planar-constrained hexagonal h-BeO with 4.17% of the cations replaced by Mg, stress-free, one quasi-random Be46Mg2O48 cell | r²SCAN+rVV10 | effective coordination number around Be: 3.0 | average first-shell bond length of Be: 1.558 Å | effective coordination number around Mg: 3.5 | average first-shell bond length of Mg: 1.854 Å | effective coordination number around O: 2.9 | average first-shell bond length of O: 1.560 Å
coherent, periodic multilayer of rock-salt-type MgO and BeO with layers parallel to (001), 2 and 1 cation planes in turn, stress-free, space group Cm | r²SCAN+rVV10 (remark: not checked against measurements; the rock-salt cell is probably only metastable; functionals give different forms of the rock-salt cell) | effective number of nearest neighbors around Be: 3 | largest beryllium shift from the ideal position: 0.87 Å | largest oxygen shift from the ideal position: 0.27 Å